First-principles data

crystal & space group & functional & heat of formation [eV/atom] \\
\hline
RhNbO4 & Cmm2 & r²SCAN & -2.04 \\
GdPt$_3$B & P4mm & r²SCAN & -0.98 \\
Mo$_2$MnB$_3$ & Cmcm & r²SCAN & -0.48 \\
Ti$_2$Nb$_3$Al$_{15}$ & Immm & r²SCAN & -0.46 \\